ωB97X-D3(BJ) run on the gas-phase oxidative addition Rh(C2H4)Cp + HF → RhH(C2H4)CpF finished: Hirshfeld charge on the Rh in the product = 0.41 e
ωB97X-D3(BJ) run on oxidative addition reaction RhCl(CO)2 + SiHCl3 → RhH(SiCl3)Cl(CO)2 in the gas phase finished: Hirshfeld charge on the Rh in the product = 0.19 e